DFT results

We ran r²SCAN on Ca₃Pd₂Cu in Pnma and found that its resistivity × MFP, worst axis is 36.4 ×10⁻¹⁶ Ω m².
We ran r²SCAN on La₂CeYN₄ in P2/m and found that its resistivity × MFP, worst axis is 25.5 ×10⁻¹⁶ Ω m².
When AgAu₂ in Cmcm is calculated with r²SCAN, the resistivity × MFP, worst axis is 11.1 ×10⁻¹⁶ Ω m².
When Sc₂FeSn₂ in C2/m is calculated with r²SCAN, the resistivity × MFP, worst axis is 127 ×10⁻¹⁶ Ω m².
When Sr₄Ca₃Zn₂ in C2/m is calculated with r²SCAN, the resistivity × MFP, worst axis is 42.1 ×10⁻¹⁶ Ω m² and the degree of spin polarization of the current is -22 %.
We ran r²SCAN on FeAu₈ in I4/mmm and found that its resistivity × MFP, worst axis is 16.4 ×10⁻¹⁶ Ω m².
When BaAu₂Al₃ in Cmcm is calculated with r²SCAN, the resistivity × MFP, worst axis is 61.0 ×10⁻¹⁶ Ω m².
When RuPt in P4/nmm is calculated with r²SCAN, the resistivity × MFP, worst axis is 10.4 ×10⁻¹⁶ Ω m².